TaPtSi (Cmcm); PBEsol (remark: without LO-TO splitting); highest-frequency Γ mode without LO–TO splitting: 412 cm^-1